gaseous tricarbonyl(1,3-cyclohexadiene)ruthenium (Ru(chd)(CO)3), O atom (bonded to C; one of 3 alike), isolated-molecule calculation / HSE06 ΔSCF on r2SCAN+rVV10 geometries (remark: its lab check passed, but lacked some of these elements) / E<sub>B</sub>(O 1s) (E<sub>vac</sub> = 0, calibrated to one experimental line): 539.25 eV / XPS chemical shift of O 1s vs. O bonded to 2 H in H<sub>2</sub>O(g): -0.65 eV
a-SiO<sub>2</sub> (4.1 Si-CH<sub>3</sub>/nm²), C atom (in a molecule with no bond to the surface; bonded to 3 H and C; 1.5 Å above the adsorbate-free surface's top heavy atom) of intact adsorbed (3-aminopropyl)triethoxysilane, adsorbed at a surface density of 0.69 × 10¹⁴ per cm² / HSE06 ΔSCF on r2SCAN+rVV10 geometries (remark: its lab check passed, but had no case like this; one small patch, and a learned potential made the glass) / C 1s core ionization energy (relative to the vacuum level of the surface with no adsorbate, calibrated using one experimental peak): 289.62 eV
CH<sub>2</sub>C(CH)O adsorbate on Ir(111) / RPBE//rev-vdW-DF2 (remark: the same calculation in rev-vdW-DF2 missed its lab check) / formation energy E<sub>f</sub> with respect to gaseous CH<sub>4</sub>, H<sub>2</sub>O and H<sub>2</sub>: 4.44 eV
gas-phase dissociative ionization e⁻ + CH2=NH → H2CN⁺ (rearranged) + H + 2 e⁻, parent molecule: methanimine / PBE0-D3(BJ)//ωB97X-D3(BJ) / thermochemical threshold at 0 K: 11.17 eV
Al<sub>3</sub>Ir (P6<sub>3</sub>/mmc, #194), random vacancies on the Al sublattice, mean over directions with stationary atoms, defect-to-lattice-site ratio 6.2:100, or 8% of the aluminum positions / PBEsol + Kubo-Greenwood (remark: not checked against measurements; over 15% unsure, as the sampled cells differ; the perfect host distorts too) / residual (zero-temperature) resistivity: 83.8 μΩ-cm / specific residual resistivity of the defects ρ<sub>0</sub>/c: 13 μΩ cm per % of sites
amorphous multicomponent oxide with In, Ga and Zn cations in a mole ratio of 2:2:1, O atom (neighbours In at 2.11 Å (which has 6 O), In at 2.16 Å (6 O), In at 2.27 Å (6 O), In at 2.39 Å (6 O)), pristine, quenched model 3, 1 eV broadening, energies calibrated against the measured ZnO peak / r2SCAN with a full core hole (remark: such values missed their lab check; a learned potential made the glass) / O K-edge absorption onset at a cross section of 0.25 Mb: 531.38 eV / center of gravity of the O K-edge absorption from 528 to 548 eV: 538.34 eV / O K-edge XANES peak energy (peak 1 of 3): 532.7 eV / E<sub>peak</sub> (O K-edge XAS, 2nd of 3 peaks): 538.3 eV / photon energy at the 3rd of 3 O K-edge absorption maxima: 544.0 eV
indium zinc oxide (amorphous, 1 In per 3 Zn), In atom (bonded to 6 O; 3.45 Å from the defect) at an O vacancy holding two H (charge 0; as two H on metals; the missing O was bonded to 1 In and 3 Zn; nearest metals Zn at 2.1 Å, Zn at 2.1 Å, Zn at 2.3 Å, In at 2.3 Å and Zn at 3.2 Å) / DFT (r2SCAN) (remark: such values missed their lab check, which had only other elements; a learned potential made the glass) / ¹¹⁵In nuclear quadrupole coupling constant (C_Q): -139 MHz / quadrupolar asymmetry parameter η<sub>Q</sub>: 0.73
fluorinated bixbyite In<sub>2</sub>O<sub>3</sub>(111) with 3.4 F/nm², reaction In(Me2amd)* + F* + H(Me2amd)(g) → In(Me2amd)2* + HF(g) (Me2amd = N,N'-dimethylacetamidinate) at a top In atom (originally bonded to 3 O and 3 F), 1.78 nm² supercell / rev-vdW-DF2//r2SCAN+rVV10 (remark: not checked against measurements; a state may be metastable) / ΔE<sub>uptake</sub> of the ligand: 0.66 eV